Simulation summary

* complex of Mo(SiH₃)Br₃ with SiH₃Br resulting from gas-phase silyl group transfer between MoBr₄ and Si₂H₆, S = 1: PBE0-D3(BJ)//ωB97X-D3(BJ) (remark: not checked against measurements) enthalpy change from the free reactants at 298 K -12.1 kJ/mol
* gas-phase dissociation InBr3(py) → InBr2(py) + Br, py: pyridine: PBE0-D3(BJ)//ωB97X-D3(BJ) (remark: not checked against measurements) bond cleavage energy at 0 K 3.44 eV
* SiI₃N(C(CH₃)(NCH(CH₃)₂))(CH(CH₃)₂) on the Co/Si-terminated CoSi(100) surface: detailed balance with unit sticking on optB88-vdW//rev-vdW-DF2 (remark: the same calculation in rev-vdW-DF2 missed its lab check on binding energies; an adsorbate has partly split; a lower, chelated state may have been missed) log10 k_des(200 °C) in s⁻¹ -8.8, log10 k_des(300 °C) in s⁻¹ -4.0, log10 k_des(400 °C) in s⁻¹ -0.7
* gas-phase reaction SiCl3(CH2CH2CH3) + SiH(NH2)3 → SiHCl2(CH2CH2CH3) + SiCl(NH2)3, second reactant: a molecular model of a hydride on nitride; surface modeled: silicon nitride: PBE0-D3(BJ)//ωB97X-D3(BJ) (remark: not checked against measurements) enthalpy change of the reaction at 298 K -17.8 kJ/mol
* V_N near the SiO₂/GaN interface on the polar faces of GaN, 1.3 Å from the SiO₂/Ga-face GaN(0001) interface (interface 1), on the GaN side: DFT (r2SCAN) (remark: one site in one model; the defect moves or rebonds away from this site; includes a wider rearrangement of the stack; the same calculation in HSE06 missed its lab check) thermodynamic charge transition level ε(+1/0) referenced to the GaN valence band maximum 2.11 eV
* Mo (Im-3m), interstitial O: LAK + defect scattering theory specific residual resistivity (dilute limit) 8.41 μΩ cm per at.%
* the gas-phase dissociation HfCl3(SMe) → HfCl3 + SMe: r2SCAN-D4//ωB97X-D3(BJ) (remark: not checked against measurements) bond cleavage energy at 0 K 3.81 eV
* Ru(0001) / 3-atomic-plane TiN(111) (rock salt, N termination) / Ru(0001), with hcp Ru, bottom/middle/top, surface cell ratio 9:7:9, ε_max = 1.6%, in-plane rotation of close-packed rows between adjacent crystals 19° (lower interface), 19° (upper interface): DFT (r2SCAN) (remark: an idealized interface) σ_Bader(Ru, bottom) 4.8 e/nm², σ_Bader(TiN) -10.3 e/nm², Bader charge per area on the upper Ru (positive = electron loss) 5.5 e/nm²
* amorphous 2:1:2 indium-gallium-zinc oxide, O atom (bonded to 3 In and 1 Zn; 3.19 Å from the defect) at an O vacancy holding two H (charge 0; as two H on metals; the missing O was bonded to 1 In, 1 Ga and 2 Zn; nearest metals Zn at 2.0 Å, Zn at 2.0 Å, Ga at 2.5 Å, In at 2.8 Å and Zn at 3.1 Å): DFT (r2SCAN) (remark: such values missed their lab check; a learned potential made the glass; includes a lasting rearrangement of the glass; the sign means little, as η is near 1) NQCC C_Q for ¹⁷O -3.61 MHz, η_Q 0.94
* β-Si₃N₄(0001) with 6.0 surface NH₂ and 6.0 surface NH species per square nanometre, reaction N-Ta(NMe2)4* + NH3 → N-Ta(NH2)(NMe2)3* + HNMe2 (co-reactant's ligand exchange; following N-H* + Ta(NMe2)5 → N-Ta(NMe2)4* + HNMe2; the grafted Ta is bonded to one NH of the surface), surface supercell of 1.50 nm²: transition-state theory on r2SCAN+rVV10 (remark: this method missed its lab check on barriers) lg(r/s⁻¹) per free surface site, gas → TS, 1 Torr, 100 °C -4.8, lg(r/s⁻¹) per free surface site, gas → TS, 1 Torr, 200 °C -3.5, lg(r/s⁻¹) per free surface site, gas → TS, 1 Torr, 300 °C -2.6, lg(r/s⁻¹) per free surface site, gas → TS, 1 Torr, 400 °C -1.9, log10 k (s⁻¹) for barrier crossing from the adsorbed state, 100 °C 0.8, log10 k (s⁻¹) for barrier crossing from the adsorbed state, 200 °C 2.9
* Rh_3 on bare Si(100)-p(2×2) featuring buckled surface dimers, no passivation, lowest-energy configuration found, surface reaction allowed: rev-vdW-DF2 (remark: the same calculation in r2SCAN+rVV10 missed its lab check; an atom lies within the surface; it reacts with the surface, and a lower structure may well be missing) energy released per atom when isolated adatoms aggregate into the cluster (positive if exothermic) 0.76 eV, E_form per atom (vs. bulk metal) -0.23 eV, per-atom atomization energy of the supported cluster, to free atoms and the bare surface 6.34 eV
* amorphous 4:2:3 indium-gallium-zinc oxide, In atom (bonded to 5 O; 3.26 Å from the defect) at an O vacancy holding two H (charge +2; as one H on metal and a hydroxyl; the missing O was bonded to 4 In; nearest metals In at 2.1 Å, In at 2.3 Å, In at 2.6 Å, In at 2.6 Å and In at 3.3 Å): LAK on r2SCAN geometries (remark: such values missed their lab check, which had only other elements; a learned potential made the glass) ¹¹⁵In quadrupolar coupling constant C_Q -124 MHz
* tungsten cluster (n = 4) on a monolayer MoTe₂ support, lowest total energy among the structures sampled, no cluster-surface reaction: DFT (PBEsol) (remark: the same calculation in r2SCAN+rVV10 missed its lab check; an atom lies within the surface; includes the cost of raising sunken adatoms to the surface; rests on an intact structure that is metastable against reacting with the surface) energy released per atom when isolated adatoms aggregate into the cluster (positive if exothermic) -0.20 eV, energy to remove one atom from the cluster as an isolated adatom 1.67 eV
* alpha-quartz SiO2 (P3221), Zn on Si's site, in its lowest form at each charge: HSEsol (remark: not checked against measurements) (-/2-) level relative to the valence band maximum 3.22 eV, pressure coefficient of ε(-1/-2) − E_V -2 meV/GPa, d[E_C − ε(-1/-2)]/dP 106 meV/GPa
* reaction Rh(EtCp)(cod)* + O* → Rh(cyclo[CH2CH2CHCHCH2CHCHCH])(EtCp)* + OH* on Rh(211), cod: 1,5-cyclooctadiene: RPBE//rev-vdW-DF2 (remark: this method puts whole depositions too far uphill) energy of reaction with all species adsorbed separately -1.00 eV
* Mo(NH2)(PF3)2 adsorbed on Mo/N-terminated β-Mo2N(001): r2SCAN+rVV10//rev-vdW-DF2 (remark: the same calculation in rev-vdW-DF2 missed its lab check; some starts fell apart, so it may be short-lived) E_f [Mo(s)/HF(g)/PH₃(g)/NH₃(g)/H₂(g) references] -6.49 eV
* amorphous form of InGaZnO₄, Ga atom (bonded to 4 O; 2.89 Å from the defect) at interstitial H (charge -1; as a hydroxyl; nearest metals Ga at 2.4 Å, Ga at 2.5 Å, Zn at 2.8 Å, Ga at 2.9 Å and Ga at 3.1 Å): DFT (r2SCAN) (remark: not checked against measurements; a learned potential made the glass; metals trap two of the electrons, and in HSE06 such forms are almost never as stable as charge +1; without the cell's charged background, about 0.2 eV higher per unit of positive charge; with the core hole its sign may differ) initial-state contribution to the Ga 1s binding energy shift from the average over Ga atoms in the defect-free film 0.23 eV, Ga 1s binding energy shift in the initial-state approximation, relative to the same atom without the defect 0.10 eV
* reaction AlH₃Cl* + ScCl₂* → AlH₂Cl* + ScHCl₂* on the Al/Sc-terminated Al₃Sc(111) surface: r2SCAN+rVV10//rev-vdW-DF2 (remark: the same calculation in rev-vdW-DF2 missed its lab check; the barrier may be too low, as DFT didn't follow the whole path; a lower minimum lies just before the saddle; the top lies below the separated reactants or products) E_TS − E_IS, with the reactants adsorbed separately as the initial state -0.63 eV
* solid Al(C6H15N)Br3 (C6H15N has SMILES CCN(CC)CC), molecular crystal, space group Pna21, 4 formula units per primitive cell, an ordered model of a disordered crystal: rev-vdW-DF2 ρ 2.074 g/cm^3, lattice constant along the shortest cell axis 7.365 Å, second-smallest lattice parameter, median(a, b, c) 12.031 Å, largest of the lattice parameters a, b and c 13.294 Å
* the reactant complex of the gas-phase abstraction GaF3 + H → GaF2 + HF, doublet: ωB97X-D3(BJ) ΔS(298 K, 1 bar) relative to separated reactants -77.9 J/(mol K), gallium–hydrogen interatomic distance for the additional bond joining the reactants 2.21 Å, Mayer bond order of the extra gallium–hydrogen bond connecting the two reactant fragments 0.20, Hirshfeld charge of the first reactant fragment -0.15 e, total spin population on the atoms of the first reactant 0.22
* AlMe2Cl adsorbed on bare MgO(100), coverage 0.71 per nm², intact: RPA@PBEsol//r2SCAN+rVV10 (remark: not checked against measurements; counts from the monomer, though the vapour can be largely dimers) E_ads (negative for stable adsorption) -1.95 eV
* gas-phase dissociative attachment (e + Mg(O₂CH)₂ → O₂CH⁻ + Mg(O₂CH)): r2SCAN-D4//ωB97X-D3(BJ) (remark: not checked against measurements) thermochemical reaction threshold ΔE(0 K) 2.07 eV
* surface reaction C₂H₅(a) → CH₃(a) + CH₂(a) over Si-terminated IrSi(011) (axes b < a < c): harmonic transition-state theory on rev-vdW-DF2 (remark: this method missed its lab check on barriers) log10 of the forward rate constant in s⁻¹ at 200 °C -7.8, log10 of the forward rate constant in s⁻¹ at 300 °C -4.2, log10 of the forward rate constant in s⁻¹ at 400 °C -1.7, log10 of the site-normalized backward rate constant in s⁻¹ at unit coverages, 300 °C -3.7
* bare Cu(111) slab, reaction Ru(tmm)(CO)3 → Ru(tmm)(CO)2* + CO* (Ru(tmm)(CO)3 = tricarbonyl(trimethylenemethane)ruthenium) at a full inhibitor layer of methanesulfonic acid (bound by MeSO3H → CH3SO3* + ½ H2; 5.4 per nm²), less one molecule per cell,, 10 Pa gas pressure, 1.48 nm² cell: transition-state theory on optB88-vdW//r2SCAN+rVV10 (remark: not checked against measurements; from a constrained structure, not a true saddle; the inhibitors move aside, over an unknown barrier; the reference layer relaxed to a lower form; with estimated vibrations) log10(k/s⁻¹) from the adsorbed state at 250 °C -7.9